DFT results

Within r2SCAN, CsO3Cl (space group Pnma) (+3.6% biaxial strain parallel to (001), zero out-of-plane strain) is found to have a computed bandgap energy of 6.17 eV.